r²SCAN gives La2TmInO6 (P21/c, #14) a volume of 14 Å³ per atom. HSE06 gives Y2CoO5 (Pnma, #62) a calculated band gap of 0.4 eV. r²SCAN gives Ca4GaAl3 (Pmm2, #25) a unscreened plasma energy of free electrons of 4.14 eV, a least unscreened plasma energy over polarisations of 2.30 eV, a lowest plasmon of 11.90 eV, a plasmonic quality −ε1/ε2 at 633 nm of 0.51, a sunlight absorbed by an opaque piece of 39 % and a daylight through a 10 nm film of 35 %. r²SCAN+rVV10 gives C7H20ClO2PSi2 (P-1, #2) a hole mass (at 6° from [1−10]) of 2.9 m_e, a hole mass (at 8° from [101]) of 17 m_e and a hole mass (at 25° from [11−1]) of 47 m_e.